DFT results

Calculations on Zn at the Sc position (Zn$_{Sc}$) in Sc$_2$O$_3$ (R-3c) with r2SCAN, against HSE06's band edges yield an energy of the defect's acceptor level (E$_{VBM}$ = 0) of 1.14 eV, a distance of the deepest charge transition level from the closer band edge of 1.14 eV, a defect-related photoluminescence (PL) peak energy of 4.06 eV and a classical barrier for nonradiative carrier capture of 4.93 eV.

With r2SCAN meta-GGA, we obtain for Fe$_4$Si (I4/m) a minimum site-exchange energy of two unlike atoms of 0.29 eV.